{"formula": "InGa3Te4", "sg": "I-42m", "xc": "DFT (LDA)", "remark": "doubtful: it includes the strain energy of another functional's geometry", "E_mix (ref. InTe and GaTe, both I4/mcm) [meV per atom]": 28.27}
{"formula": "InGaTe2", "sg": "I222", "xc": "DFT-PBE", "remark": "doubtful: the cell and its end members may not have kept one structure", "E_mix (ref. InTe and GaTe, both I4/mcm) [meV per atom]": 7.255}
{"formula": "In3GaTe4", "sg": "I422", "xc": "DFT-PBE", "remark": "doubtful: the cell and its end members may not have kept one structure", "E_mix (ref. InTe and GaTe, both I4/mcm) [meV per atom]": 25.89}